Computed values

## rhombohedral Nb$_{3}$TiCN$_{3}$ in R3m
DFT-PBEsol results
lattice constant a: 3.083 Å
lattice constant c: 30.22 Å
density: 7.620 g/cm³
mean distance to the nearest neighbour: 2.152 Å
shortest distance between two atoms: 2.087 Å

## (110) tetragonal InPtY$_{2}$ surface in P4/mmm, 12.5 Å slab
r2SCAN+SOC results
work function: 3.42 eV

## tetragonal Al$_{3}$Co$_{4}$SiGe$_{4}$ in I$\bar{4}$2m
DFT (r2SCAN) results
density: 6.167 g/cm³
mean distance to the nearest neighbour: 2.386 Å
lattice constant a: 5.582 Å
lattice constant c: 10.98 Å
mean distance from Si to its 4 nearest neighbours: 2.370 Å
mean distance from Al to its 4 nearest neighbours: 2.447 Å

## orthorhombic Al$_{3}$Au$_{2}$RhZrHf$_{2}$ in Amm2, Ti on the Zr site, on 1 of 4 sublattice sites
PET-OMAD-S (machine-learned potential) results
substitution energy: 0.62 eV

## (110) tetragonal SnPd$_{8}$ surface in I4/mmm, 17.6 Å slab
TM results
remark: doubtful: it includes the strain energy of another functional's geometry
surface energy: 2.04 J/m2

## monoclinic Al$_{2}$Ga$_{2}$N$_{3}$As in Cm
vdW-DF2 results
density of states within about 0.4 eV of the Fermi level: 0.050 states/eV per atom

## rhombohedral CoMn$_{3}$Mo$_{2}$ in R$\bar{3}$m
SG4 results
density of states within about 0.4 eV of the Fermi level: 1.204 states/eV per atom

## orthorhombic Ni$_{3}$Co$_{3}$Cr$_{2}$ in Fmmm
DFT-PBEsol results
remark: doubtful
density: 9.043 g/cm³
mean distance to the nearest neighbour: 2.445 Å
lattice constant a: 6.880 Å
lattice constant b: 6.950 Å
lattice constant c: 7.018 Å
mean distance from Ni to its 12 nearest neighbours: 2.457 Å